First-principles data

Formula, Symmetry, System, Method, Remark, Electron work function [eV]
Sc2TiMnSi2, P-4m2, "(001) surface, 14.1 Å film", DFT-LDA, doubtful, 3.1
BaRh2Sb, R-3m, "(10-10) surface, 7.8 Å film", HSE06 hybrid DFT, -, 3.1